Simulation summary

AgPd(IO3)3 (space group P-1) | r2SCAN | mean Ag Bader volume: 19.9 Å³ | mean Pd Bader volume: 16.0 Å³ | mean I Bader volume: 17.2 Å³ | mean O Bader volume: 14.7 Å³
Ca3Ce2ZrN6 (space group C2/m) | r2SCAN | mean Ca Bader volume: 12.3 Å³ | mean Ce Bader volume: 16.4 Å³ | mean Zr Bader volume: 11.4 Å³ | mean N Bader volume: 16.2 Å³
Sr3Cu4Ga4 (space group Immm) | r2SCAN | mean Sr Bader volume: 19.5 Å³ | mean Cu Bader volume: 20.7 Å³ | mean Ga Bader volume: 23.9 Å³
Mn3Pd12In (space group P4/mmm) | r2SCAN | mean Mn Bader volume: 10.9 Å³ | mean Pd Bader volume: 16.3 Å³ | mean In Bader volume: 14.5 Å³